Computed values

Formula & System & Theory & Remark & Result \\
\hline
Si(100)-(2×1), with one H on each dimer atom & reaction Mo(C6H6)2 → Mo(C6H6)* + C6H6, 1.18 nm² cell, gas at 10 Pa & transition-state theory on HSE06-D3(BJ)//r2SCAN+rVV10 & r2SCAN+rVV10 missed its lab check on sticking probabilities; a lower path may exist; a structure isn't fully relaxed; other bonds change too; the saddle covers only part of the step & log10 of the net rate per site in s⁻¹ at 150 °C, ignoring competing reactions -13.0; log10 of the net rate per site in s⁻¹ at 250 °C, ignoring competing reactions -10.4; log10 of the net rate per site in s⁻¹ at 350 °C, ignoring competing reactions -8.6; log10 of the net rate per site in s⁻¹ at 450 °C, ignoring competing reactions -7.2 \\
clean tungsten (110) surface & reaction Mo(NMe2)4 → Mo(NMe2)3* + NMe2* (Mo(NMe2)4 = tetrakis(dimethylamido)molybdenum) at a full inhibitor layer of (dimethylamino)trimethylsilane (bound by SiMe3(NMe2) → SiC5H14N* + ½ H2; 2.0 per nm²), less one molecule per cell,, 10 Pa gas pressure, 1.48 nm² cell & transition-state theory on rev-vdW-DF2//r2SCAN+rVV10 & not checked against measurements; the product can fall back, so it assumes a further step that takes 1 s; with estimated vibrations & log10 of the net rate per site in s⁻¹ at 150 °C, ignoring competing reactions -2.6; log10 of the net rate per site in s⁻¹ at 250 °C, ignoring competing reactions -1.9; log10 of the net rate per site in s⁻¹ at 350 °C, ignoring competing reactions -1.4 \\
clean ruthenium (0001) surface & reaction Hf(OtBu)4 → C16H35HfO4* + H* (by C-H scission; Hf(OtBu)4 = tetrakis(tert-butoxo)hafnium) at a full inhibitor layer of pyridine (bound by pyridine → pyridine*; 2.5 per nm²), less one molecule per cell,, 10 Pa gas pressure, 1.57 nm² cell & transition-state theory on rev-vdW-DF2//r2SCAN+rVV10 & not checked against measurements; assumes that the H is carried off; with estimated vibrations & log10 of the net rate per site in s⁻¹ at 150 °C, ignoring competing reactions -3.0; log10 of the net rate per site in s⁻¹ at 250 °C, ignoring competing reactions -3.5; log10 of the net rate per site in s⁻¹ at 350 °C, ignoring competing reactions -3.9 \\
clean copper (111) surface & reaction Hf(OtBu)4 → C16H35HfO4* + H* (by C-H scission; Hf(OtBu)4 = tetrakis(tert-butoxo)hafnium) at a full inhibitor layer of acetic acid (bound by AcOH → C2H3O2* + ½ H2; 6.7 per nm²), less one molecule per cell,, 10 Pa gas pressure, 1.48 nm² cell & transition-state theory on optB88-vdW//r2SCAN+rVV10 & not checked against measurements; assumes that the H is carried off; the inhibitors move aside, over an unknown barrier; with estimated vibrations & log10 of the net rate per site in s⁻¹ at 150 °C, ignoring competing reactions -16.3; log10 of the net rate per site in s⁻¹ at 250 °C, ignoring competing reactions -14.2; log10 of the net rate per site in s⁻¹ at 350 °C, ignoring competing reactions -12.8 \\
clean (100) surface of TiN & reaction Ru(chd)(CO)3 → C9H7O3Ru* + H* (by C-H scission, on the surface's metal atoms; Ru(chd)(CO)3 = tricarbonyl(1,3-cyclohexadiene)ruthenium), 10 Pa gas pressure, 1.16 nm² cell & transition-state theory on rev-vdW-DF2//r2SCAN+rVV10 & this method missed its lab check on sticking probabilities; a higher saddle may lie on the way; assumes that the H is carried off & log10 of the net rate per site in s⁻¹ at 150 °C, ignoring competing reactions -2.3; log10 of the net rate per site in s⁻¹ at 250 °C, ignoring competing reactions -2.2; log10 of the net rate per site in s⁻¹ at 350 °C, ignoring competing reactions -2.1; log10 of the net rate per site in s⁻¹ at 450 °C, ignoring competing reactions -2.0 \\
bare noncrystalline HfO2 & reaction Hf(NMe2)4 → Hf(NMe2)3* + NMe2* (Hf(NMe2)4 = tetrakis(dimethylamido)hafnium), 10 Pa gas pressure, 1.19 nm² cell & transition-state theory on rev-vdW-DF2//r2SCAN+rVV10 & this method missed its lab check on sticking probabilities; one patch of a glass that a learned potential made; other bonds change too; the adsorbed molecule has a nearly broken bond & log10 of the net rate per site in s⁻¹ at 150 °C, ignoring competing reactions 4.1; log10 of the net rate per site in s⁻¹ at 250 °C, ignoring competing reactions 4.1; log10 of the net rate per site in s⁻¹ at 350 °C, ignoring competing reactions 4.0; log10 of the net rate per site in s⁻¹ at 450 °C, ignoring competing reactions 4.0 \\
methylated amorphous SiO2 (a model of SiOCH), with 2.8 Si-CH3 and 1.4 OH per nm² & reaction O-H* + Ta(NtBu)(NMe2)3 → O-Ta(NtBu)(NMe2)2* + HNMe2 (Ta(NtBu)(NMe2)3 = (tert-butylimido)tris(dimethylamido)tantalum) at a full inhibitor layer of (dimethylamino)trimethylsilane (bound by SiMe3(NMe2) + H* → SiC3H9* + C2H7N; 0.7 per nm²), 1.45 nm² cell, gas at 10 Pa & transition-state theory on ωB97M-V//r2SCAN+rVV10 & not checked against measurements; one patch of a glass that a learned potential made; the slab may have a lower form; with estimated vibrations & log10 of the net rate per site in s⁻¹ at 150 °C, ignoring competing reactions 0.6; log10 of the net rate per site in s⁻¹ at 250 °C, ignoring competing reactions -0.2; log10 of the net rate per site in s⁻¹ at 350 °C, ignoring competing reactions -0.7 \\
amorphous Al2O3 film surface with an areal OH density of 7.2/nm² & reaction O-H* + MoO2Cl2 → O-MoO2Cl* + HCl at a full inhibitor layer of butylphosphonic acid (bound by BuPO3H2 + OH* → PC4H10O3* + H2O; 5.4 per nm²), less one molecule per cell,, 10 Pa gas pressure, 1.11 nm² cell & transition-state theory on rev-vdW-DF2//r2SCAN+rVV10 & not checked against measurements; a higher saddle may lie on the way; one patch of a glass that a learned potential made; the reference layer relaxed to a lower form; the slab has a lower form; with estimated vibrations & log10 of the net rate per site in s⁻¹ at 250 °C, ignoring competing reactions -2.2; log10 of the net rate per site in s⁻¹ at 400 °C, ignoring competing reactions -2.0; log10 of the net rate per site in s⁻¹ at 550 °C, ignoring competing reactions -1.8 \\
amorphous Si3N4 film surface with NH2 and NH site densities of 4.3 and 4.3 nm⁻², respectively & reaction [C5H7O2]* + WF6 → F* + [C5H7O2]WF5 at a full inhibitor layer of acetylacetone (enol) (bound by Hacac + NH2* → C5H7O2* + NH3; 3.4 per nm²), less one molecule per cell,, 10 Pa gas pressure, 1.16 nm² cell & transition-state theory on rev-vdW-DF2//r2SCAN+rVV10 & not checked against measurements; from a constrained structure, not a true saddle; its edge-sharing tetrahedra may be unusually reactive; one patch of a glass that a learned potential made; the slab has a lower form; with estimated vibrations & log10 of the net rate per site in s⁻¹ at 250 °C, ignoring competing reactions -21.2; log10 of the net rate per site in s⁻¹ at 400 °C, ignoring competing reactions -16.3; log10 of the net rate per site in s⁻¹ at 550 °C, ignoring competing reactions -13.1 \\
amorphous InGaZnO4 film surface with an areal OH density of 6.9/nm² & reaction SiMe3(NMe2) → SiMe3* + NMe2* (SiMe3(NMe2) = (dimethylamino)trimethylsilane), 10 Pa gas pressure, 1.16 nm² cell & transition-state theory on HSE06-D3(BJ)//r2SCAN+rVV10 & r2SCAN+rVV10 missed its lab check on sticking probabilities; a lower path may exist; one patch of a glass that a learned potential made; the product can fall back, so it assumes a further step that takes 1 s; the slab has a lower form; with estimated vibrations & log10 of the net rate per site in s⁻¹ at 150 °C, ignoring competing reactions -3.6; log10 of the net rate per site in s⁻¹ at 250 °C, ignoring competing reactions -3.7; log10 of the net rate per site in s⁻¹ at 350 °C, ignoring competing reactions -5.2; log10 of the net rate per site in s⁻¹ at 450 °C, ignoring competing reactions -6.8 \\
clean cobalt (0001) surface & reaction [C2H3O2]* + HfCl4 → Cl* + [C2H3O2]HfCl3* at a full inhibitor layer of acetic acid (bound by AcOH → C2H3O2* + ½ H2; 6.8 per nm²), 10 Pa gas pressure, 1.47 nm² cell & transition-state theory on r2SCAN+rVV10 & not checked against measurements; from a constrained structure, not a true saddle; the product can fall back, so it assumes a further step that takes 1 s; the top may be a constrained point on the way into the layer; with estimated vibrations & log10 of the net rate per site in s⁻¹ at 150 °C, ignoring competing reactions 0.9; log10 of the net rate per site in s⁻¹ at 250 °C, ignoring competing reactions -0.9; log10 of the net rate per site in s⁻¹ at 350 °C, ignoring competing reactions -2.7 \\
bare Mo(110) & reaction MoO2(acac)2 → C10H13MoO6* + H* (by C-H scission; MoO2(acac)2 = bis(acetylacetonato)dioxomolybdenum), 1.54 nm² cell, gas at 10 Pa & transition-state theory on optB88-vdW//r2SCAN+rVV10 & r2SCAN+rVV10 missed its lab check on sticking probabilities; other bonds change too; the adsorbed molecule has a nearly broken bond & log10 of the net rate per site in s⁻¹ at 150 °C, ignoring competing reactions 4.2; log10 of the net rate per site in s⁻¹ at 250 °C, ignoring competing reactions 4.1; log10 of the net rate per site in s⁻¹ at 350 °C, ignoring competing reactions 4.1; log10 of the net rate per site in s⁻¹ at 450 °C, ignoring competing reactions 4.0 \\
amorphous WO3 with 4.1 OH per nm² (a model of tungsten's native oxide) & reaction O-H* + Hf(NMe2)4 → O-Hf(NMe2)3* + HNMe2 (with further changes of bonds; Hf(NMe2)4 = tetrakis(dimethylamido)hafnium), 1.46 nm² cell, gas at 10 Pa & transition-state theory on HSE06-D3(BJ)//r2SCAN+rVV10 & r2SCAN+rVV10 missed its lab check on sticking probabilities; an upper limit; from a constrained structure, not a true saddle; includes a surface proton's move; one patch of a glass that a learned potential made; other bonds change too; with estimated vibrations & log10 of the net rate per site in s⁻¹ at 150 °C, ignoring competing reactions 4.1; log10 of the net rate per site in s⁻¹ at 250 °C, ignoring competing reactions 3.5; log10 of the net rate per site in s⁻¹ at 350 °C, ignoring competing reactions 2.2; log10 of the net rate per site in s⁻¹ at 450 °C, ignoring competing reactions 1.1 \\